Simulation summary

low-density non-crystalline InGaZnO₄ (mass density 4.75 g/cm³), Zn atom (bonded to 4 O at 1.93 to 2.00 Å), defect-free, quenched sample 1 by LAK on r²SCAN geometries (remark: such values missed their lab check; a learned potential made the glass) => quadrupole coupling C_Q of ⁶⁷Zn 35.5 MHz